DFT results

We ran PBEsol on HSE06 geometries on a defect pair of Be substituting for Ga and Mn substituting for Ga (Be_Ga–Mn_Ga) in GaN (gallium nitride) (charge -1, spin 2, about Cs symmetry, nucleus: Ga with 4 N at 1.93 to 1.97 Å, 3.13 Å from the atom with the most spin, mean of 2 alike) and found that its CQ(⁶⁹Ga) is -9.41 MHz and its Voronoi atomic spin population ρ is 0.017 electrons.